[PW6B95-D3(BJ)//ωB97X-D3(BJ)] the reactant complex of the gas-phase protolysis RhF6 + HI → RhF5I + HF, quartet (remark: not checked against measurements): H_rel (298 K, separated reactants as zero) = -111.3 kJ mol⁻¹
[ωB97M-V//ωB97X-D3(BJ)] reactant complex of the gas-phase protolysis Cu(Me-amd) + HCOOH → Cu(HCOO) + HMe-amd, singlet; HMe-amd: N,N'-dimethylacetamidine, Me-amd: N,N'-dimethylacetamidinate (remark: not checked against measurements): H_rel (298 K, separated reactants as zero) = -76.3 kJ mol⁻¹
[ωB97M-V//ωB97X-D3(BJ)] the reactant complex of the gas-phase reaction CH3C(O)OH + Si(NH2)(OSiH3)3 → NH3 + Si(OSiH3)3(OC(O)(CH3)), singlet; second reactant: a molecular model of an amino group on oxide; surface modeled: silicon oxynitride (remark: not checked against measurements): H_rel (298 K, separated reactants as zero) = -45.8 kJ mol⁻¹
[r2SCAN-D4//ωB97X-D3(BJ)] reactant complex of the gas-phase reaction RuCp2 + Si(OH)3(Si(OH)3) → Ru(Si(OH)3)Cp + Si(OH)3(cyclo[CHCHCHCHCH]), singlet; second reactant: a molecular model of an oxygen vacancy, which is an Si-Si bond; surface modeled: silica (remark: not checked against measurements): H_rel (298 K, separated reactants as zero) = -42.4 kJ mol⁻¹
[ωB97M-V//ωB97X-D3(BJ)] reactant complex of the gas-phase abstraction Ir(EtCp)(chd) + H → Ir(cyclo[C(CH2CH2)CHCHCHCH])(chd) + H2, doublet; chd: 1,3-cyclohexadiene (remark: not checked against measurements): H_rel (298 K, separated reactants as zero) = 0.9 kJ mol⁻¹
[PW6B95-D3(BJ)//ωB97X-D3(BJ)] reactant-side complex (gas-phase ligand exchange, SiH₃N(CH₃)₂ + BCl₃ → SiH₂ClN(CH₃)₂ + BHCl₂), 2S+1 = 1 (remark: not checked against measurements): H_rel (298 K, separated reactants as zero) = -97.1 kJ mol⁻¹
[ωB97M-V//ωB97X-D3(BJ)] intermediate in the gas-phase ligand-exchange reaction Nb(CH₃O)₅ + AlH₃ → NbH(CH₃O)₄ + AlH₂(CH₃O), 2S+1 = 1, both reactant-side and product-side bonds present (remark: not checked against measurements): H_rel (298 K, separated reactants as zero) = -167.0 kJ mol⁻¹
[PBE0-D3(BJ)//ωB97X-D3(BJ)] pre-reactive complex for the oxidative addition reaction Mo(CO)₅ + HI → MoHI(CO)₅ in the gas phase, 2S+1 = 1 (remark: not checked against measurements): H_rel (298 K, separated reactants as zero) = -74.6 kJ mol⁻¹